Simulation summary

Calculations on the etch step (*O)2SiF(OH) + HF(g) + H2O(g) → (*O)SiF2(OH) + *OH + H2O(g) (HF breaking the Si-O back bond, with H2O as the proton's relay) on a-SiO₂ surface, OH coverage 4.1 nm⁻² (at a site where one Si atom starts bonded to F at 1.59, O at 1.59, O at 1.61, O at 1.63 Å, 1.45 nm² cell) with r2SCAN+rVV10 (remark: not checked against measurements; one patch of a glass that a learned potential made; one site of one small amorphous model; the reference surface relaxed to a lower form; the surface is metastable, as it has a lower form) yield an E_coads of both molecules before reaction (negative if bound) of -1.37 eV, a reaction energy ΔE = E(separated products) − E(separated reactants) of -0.42 eV, a reaction energy ΔE = E(separated products) − E(separated reactants), best site found of -0.73 eV and a reaction energy from the separated reactants to the adsorbed products, before desorption of -1.14 eV.